Task: estimate the DFT (r2SCAN) result for thorium nitride fluoride (space group R-3m, No. 166) (300 K).
Answer: cubic anharmonic force as a percentage of the harmonic force at classical thermal displacements 12, 100 × τ_4ph⁻¹/τ_total⁻¹ for heat-carrying modes 4 and percentage of κ_lat carried by phonon coherences 2

Task: estimate the r2SCAN+rVV10 result for SrHfTe3 (space group C2/m, No. 12) (300 K).
Answer: cubic anharmonic force as a percentage of the harmonic force at classical thermal displacements 20, 100 × τ_4ph⁻¹/τ_total⁻¹ for heat-carrying modes 6 and percentage of κ_lat carried by phonon coherences 8

Q: What does DFT (r2SCAN) give for LaCuO3 (space group R-3c, No. 167) (600 K)?
A: The cubic anharmonic force as a percentage of the harmonic force at classical thermal displacements is 23, the 100 × τ_4ph⁻¹/τ_total⁻¹ for heat-carrying modes is 22 and the percentage of κ_lat carried by phonon coherences is 28.

Q: What does r2SCAN+U give for Ba3NiTa2O9 (space group P-3m1) (at 300 K)?
A: The cubic anharmonic force as a percentage of the harmonic force at classical thermal displacements is 14, the 100 × τ_4ph⁻¹/τ_total⁻¹ for heat-carrying modes is 6 and the percentage of κ_lat carried by phonon coherences is 6.

Task: estimate the DFT (r2SCAN) result for Cs2PtC2 (space group P-3m1, No. 164) (300 K).
Answer: cubic anharmonic force as a percentage of the harmonic force at classical thermal displacements 19, 100 × τ_4ph⁻¹/τ_total⁻¹ for heat-carrying modes 20 and percentage of κ_lat carried by phonon coherences 3

Task: estimate the DFT (r2SCAN) result for PbYCuS3 (space group Pnma, No. 62) (300 K).
Answer: cubic anharmonic force as a percentage of the harmonic force at classical thermal displacements 22, 100 × τ_4ph⁻¹/τ_total⁻¹ for heat-carrying modes 25 and percentage of κ_lat carried by phonon coherences 30

Task: estimate the DFT (r2SCAN) result for rock-salt calcium sulfide (space group Fm-3m, No. 225) (600 K).
Answer: cubic anharmonic force as a percentage of the harmonic force at classical thermal displacements 23, 100 × τ_4ph⁻¹/τ_total⁻¹ for heat-carrying modes 27 and percentage of κ_lat carried by phonon coherences 1

Q: What does r2SCAN+rVV10 give for magnesium indium selenide (space group R-3m, No. 166) (600 K)?
A: The cubic anharmonic force as a percentage of the harmonic force at classical thermal displacements is 28, the 100 × τ_4ph⁻¹/τ_total⁻¹ for heat-carrying modes is 23 and the percentage of κ_lat carried by phonon coherences is 4.

Task: estimate the r2SCAN+U result for Mo(PO4)F (space group C2/m, No. 12) (600 K).
Answer: cubic anharmonic force as a percentage of the harmonic force at classical thermal displacements 19, 100 × τ_4ph⁻¹/τ_total⁻¹ for heat-carrying modes 29 and percentage of κ_lat carried by phonon coherences 22

Task: estimate the r2SCAN+U result for CrHfNbO6 (space group P42nm) (at 600 K).
Answer: cubic anharmonic force as a percentage of the harmonic force at classical thermal displacements 20, 100 × τ_4ph⁻¹/τ_total⁻¹ for heat-carrying modes 12 and percentage of κ_lat carried by phonon coherences 18

Task: estimate the r2SCAN+rVV10 result for BaCa4Se5 (space group C2/m) (at 300 K).
Answer: cubic anharmonic force as a percentage of the harmonic force at classical thermal displacements 18, 100 × τ_4ph⁻¹/τ_total⁻¹ for heat-carrying modes 8 and percentage of κ_lat carried by phonon coherences 4

Task: estimate the DFT (r2SCAN) result for Al2CrS4 (space group P-1, No. 2) (300 K).
Answer: cubic anharmonic force as a percentage of the harmonic force at classical thermal displacements 17, 100 × τ_4ph⁻¹/τ_total⁻¹ for heat-carrying modes 20 and percentage of κ_lat carried by phonon coherences 12

Task: estimate the r2SCAN+rVV10 result for Cu2CrS4 (space group I-42m, No. 121) (600 K).
Answer: cubic anharmonic force as a percentage of the harmonic force at classical thermal displacements 25, 100 × τ_4ph⁻¹/τ_total⁻¹ for heat-carrying modes 16 and percentage of κ_lat carried by phonon coherences 5

Q: What does r2SCAN+U give for columbite-type nickel niobate (300 K)?
A: The cubic anharmonic force as a percentage of the harmonic force at classical thermal displacements is 14, the 100 × τ_4ph⁻¹/τ_total⁻¹ for heat-carrying modes is 3 and the percentage of κ_lat carried by phonon coherences is 9.

Task: estimate the DFT (r2SCAN) result for MnAl12 (space group Im-3, No. 204) (300 K).
Answer: cubic anharmonic force as a percentage of the harmonic force at classical thermal displacements 19, 100 × τ_4ph⁻¹/τ_total⁻¹ for heat-carrying modes 7 and percentage of κ_lat carried by phonon coherences 9

Q: What does DFT (r2SCAN) give for Cu2Cr3TiS8 (space group R-3m, No. 166) (300 K)?
A: The cubic anharmonic force as a percentage of the harmonic force at classical thermal displacements is 19, the 100 × τ_4ph⁻¹/τ_total⁻¹ for heat-carrying modes is 10 and the percentage of κ_lat carried by phonon coherences is 3.

Task: estimate the DFT (r2SCAN) result for K2CdPb (space group Cmcm, No. 63) (300 K).
Answer: cubic anharmonic force as a percentage of the harmonic force at classical thermal displacements 28, 100 × τ_4ph⁻¹/τ_total⁻¹ for heat-carrying modes 12 and percentage of κ_lat carried by phonon coherences 11

Task: estimate the DFT (r2SCAN) result for thulium oxysulfide (space group P-3m1, No. 164) (300 K).
Answer: cubic anharmonic force as a percentage of the harmonic force at classical thermal displacements 14, 100 × τ_4ph⁻¹/τ_total⁻¹ for heat-carrying modes 4 and percentage of κ_lat carried by phonon coherences 1

Task: estimate the r2SCAN+rVV10 result for cubic barium chloride (space group Fm-3m, No. 225) (300 K).
Answer: cubic anharmonic force as a percentage of the harmonic force at classical thermal displacements 24, 100 × τ_4ph⁻¹/τ_total⁻¹ for heat-carrying modes 10 and percentage of κ_lat carried by phonon coherences 3

Q: What does DFT (r2SCAN) give for RhPSe (space group P213, No. 198) (600 K)?
A: The cubic anharmonic force as a percentage of the harmonic force at classical thermal displacements is 15, the 100 × τ_4ph⁻¹/τ_total⁻¹ for heat-carrying modes is 4 and the percentage of κ_lat carried by phonon coherences is 1.

Q: What does r2SCAN+U give for CsVF4 (space group P2/c, No. 13) (300 K)?
A: The cubic anharmonic force as a percentage of the harmonic force at classical thermal displacements is 22, the 100 × τ_4ph⁻¹/τ_total⁻¹ for heat-carrying modes is 18 and the percentage of κ_lat carried by phonon coherences is 27.

Q: What does DFT (r2SCAN) give for Ca4SiP4 (space group P42/nmc, No. 137) (600 K)?
A: The cubic anharmonic force as a percentage of the harmonic force at classical thermal displacements is 26, the 100 × τ_4ph⁻¹/τ_total⁻¹ for heat-carrying modes is 9 and the percentage of κ_lat carried by phonon coherences is 14.

Task: estimate the DFT (r2SCAN) result for Zr3Zn3N (space group Fd-3m, No. 227) (300 K).
Answer: cubic anharmonic force as a percentage of the harmonic force at classical thermal displacements 15, 100 × τ_4ph⁻¹/τ_total⁻¹ for heat-carrying modes 8 and percentage of κ_lat carried by phonon coherences 6

Task: estimate the DFT (r2SCAN) result for farringtonite (magnesium phosphate) (600 K).
Answer: cubic anharmonic force as a percentage of the harmonic force at classical thermal displacements 18, 100 × τ_4ph⁻¹/τ_total⁻¹ for heat-carrying modes 14 and percentage of κ_lat carried by phonon coherences 17